Calculated properties

We ran r2SCAN+rVV10 on Tb$_{6}$RhBr$_{10}$ in P-1 and found that its formation enthalpy is -1.84 eV per atom.
We ran r2SCAN+rVV10 on BaSrTeSe in R3m (at 300 K) and found that its third- to second-order force ratio F$_{3}$/F$_{2}$ in percent at classical thermal displacements is 19, its percent of heat-carrying phonon scattering due to four-phonon processes is 13 and its percent of lattice heat conduction due to interband phonon tunneling is 1.
We ran r2SCAN + SOC on AgAlSnS$_{4}$ in Imma (remark: The undoped crystal's own electrons and holes change the coefficient by 10 μV/K or more up to 10¹⁹ per cm³ at 900 K, and the second set's often at heavier doping and lower temperature too. Those values hang on the gap, and on giving electrons and holes the same relaxation time. r2SCAN usually makes a gap too narrow. HSE06 gives these bands a gap of 1.41 eV) and found that its 600 K conductivity-to-relaxation-time ratio (undoped) is 0.0022 ×10¹⁸ per Ω m s and its 900 K conductivity-to-relaxation-time ratio (undoped) is 0.063 ×10¹⁸ per Ω m s.
We ran r2SCAN+rVV10 on BaSr$_{3}$Bi$_{2}$O in I4mm (at a temperature of 300 K) and found that its upper cut-off frequency enclosing 50% of the integrated spectral thermal conductivity κ(ω) for 100 nm grains is 50 cm^-1 and its upper cut-off frequency enclosing 90% of the integrated spectral thermal conductivity κ(ω) for 100 nm grains is 136 cm^-1.